Q: What does r²SCAN give for a substitutional Se impurity at the O site in anti-K2NiF4-type Bi2Ca4O (1/5 substitution)?
A: The lattice parameter a is 4.829 angstrom, the c-axis length is 16.66 angstrom, the average distance from the dopant site to its 4 nearest neighbors is 2.683 angstrom and the lattice volume change on a per-atom basis is 4.925 %.